Simulation summary

Crystal	Space group	experimental value	Theory	Result
CaLa2S4	No. 62	CaLa2S4 (I-43d): refractive index = 2.6 (single crystal, long-wavelength electronic limit n_inf, extrapolated)	r2SCAN+rVV10 shifted to the HSE06 gap	refractive index at 589 nm (along a) 2.50; refractive index at 589 nm (along b) 2.51; refractive index at 589 nm (along c) 2.46
Cu2HfTeSeS	No. 12	-	r2SCAN shifted to the HSE06 gap	refractive index at 589 nm (along b) 3.32; refractive index at 589 nm (at 7° from a) 3.39; refractive index at 589 nm (nearly perpendicular to the ab plane) 4.19
ZnTa2O6	No. 44	-	r2SCAN shifted to the HSE06 gap	refractive index at 589 nm (along a) 2.25; refractive index at 589 nm (along b) 2.23; refractive index at 589 nm (along c) 2.14
CsFe3(SeO3)2F6	No. 164	-	r2SCAN+U shifted to the HSE06 gap	refractive index at 589 nm (across c) 1.84; refractive index at 589 nm (along c) 1.68